Computed values

LDA run on Ge3SnSi2N8 (Pm, monoclinic) (remark: doubtful: the cell and its end members may not have kept one structure) finished: enthalpy of mixing ΔH_mix from the P-6 end members Ge3Si3N8 and Ge3Sn3N8 = 52.18 meV atom⁻¹